Computed values

Task: estimate the detailed balance with unit sticking on optB88-vdW//rev-vdW-DF2 result for Si-terminated NiSi$_{2}$(111) slab with adsorbed cyclo[C(CH$_{2}$CH$_{3}$)CH$_{2}$CH$_{2}$CH$_{2}$CH] (remark: the same calculation in rev-vdW-DF2 missed its lab check on binding energies).
Answer: log10 k$_{des}$ (s⁻¹) at 200 °C 6.7, log10 k$_{des}$ (s⁻¹) at 300 °C 8.8 and log10 k$_{des}$ (s⁻¹) at 400 °C 10.3

Task: estimate the detailed balance with unit sticking on RPBE//rev-vdW-DF2 result for MoOBr$_{3}$ on Mo(321) (remark: the same calculation in rev-vdW-DF2 missed its lab check on binding energies; some starts fell apart, so it may be short-lived).
Answer: log10 k$_{des}$ (s⁻¹) at 200 °C -30.2, log10 k$_{des}$ (s⁻¹) at 300 °C -21.6 and log10 k$_{des}$ (s⁻¹) at 400 °C -15.6